Computed values

| crystal | case | method | remark | migration energy of the Re–vacancy pair on Rh sites along [-101] [eV] | migration energy of the Re–vacancy pair on Rh sites along [1-21] [eV] |
|---|---|---|---|---|---|
| Re migration along the Ti-terminated Rh(111)/TiN(111) coincidence interface | near-coincidence 16:13 cell, rotated through 13.9°, TiN layer under -0.4% and -0.4% in-plane strain | RPBE | the same calculation in r2SCAN missed its lab check; an idealized interface; metastable, as the host can rebuild around the defect; not relaxed in its magnetic state | 2.54 | 2.54 |